PBEsol predicts that CsRbLi2GeO4 [P-1] (on the lattice of CsRbLi2SiO4) has a CBM effective mass of 0.41 m₀.

GLLB-SC gives tetragonal lithium silver tantalum selenide LiAg₂TaSe₄ [I4̄] (uniaxial strain ε = -3% along [100]) (remark: doubtful) a CBM effective mass of 0.69 m₀.

HSE06 gives orthorhombic GeSe (germanium(II) selenide) [Pmma] a mean density of states in a window of roughly ±0.2 eV centred on E_F of 0.019 states/eV per atom.

PET-OMAD-S (machine-learned potential) predicts that trigonal LaScAg₂Cd₂As₄ [P3m1] has a Voigt–Reuss–Hill shear modulus of 22.81 GPa, a Young's modulus E in the Hill approximation of 62.01 GPa, a second-order elastic constant C11 of 117.2 GPa, a second-order elastic constant C12 of 56.08 GPa, a second-order elastic constant C13 of 52.84 GPa and a second-order elastic constant C33 of 105.6 GPa.

r2SCAN predicts that orthorhombic Au₂Ga₂Se₃S [Fmm2] has a heat of formation of -0.2 eV atom⁻¹.

r2SCAN predicts that monoclinic PbGe₃Te₄ [Pm] has a cell volume per atom of 30 Å3/atom.

TASK gives tetragonal calcium lanthanum cobalt germanide CaLaCo₄Ge₄ [P4/mmm] a mean density of states in a window of roughly ±0.2 eV centred on E_F of 0.646 states/eV per atom.

PBEsol predicts that tetragonal ordered Al₀.₈Ga₀.₂As [I4̄] has a bulk modulus of 72 GPa.

MACE-MPA-0 (machine-learned potential) predicts that rhombohedral titanium bismuth scandium oxide TiBi₂ScO₆ [R3] (remark: doubtful: it relaxed to a cell whose proportions differ from the given one's by over 8%) has a cell volume per atom of 14 Å3/atom.

PET-OMat-S (machine-learned potential) gives tetragonal silver copper indium sulfide Ag₂CuInS₄ [I4̄2m] ((001) plane strained biaxially by -0.8%) a cell volume per atom of 22 Å3/atom.

CAM-B3LYP predicts that monoclinic CsVAs₂O₇ [C2] ((010) plane strained biaxially by +4.5%, remaining dimensions unchanged) has a net magnetic moment μ of 0.2 μB per atom.

r2SCAN gives orthorhombic Ru-Ir compound Ru₃Ir [Immm] a cell volume per atom of 14 Å3/atom.

v2-sregTM predicts that K3MoO4 [I-43m] has a net magnetic moment μ of 0.1 μB per atom.

BEEF-vdW predicts that monoclinic Cu₃Pd₃In₂SnSb [Pm] has a calculated bandgap energy of 0.0 eV.

PBEsol gives orthorhombic Sc-Co-Ni compound Sc₆CoNi [Pmmm] (+2.4% uniaxial deformation along [010], cell otherwise fixed) a net magnetic moment μ of 0.1 μB per atom.

HSE06 gives BaEr2NiO5 [Immm] a net magnetic moment μ of 0.9 μB per atom.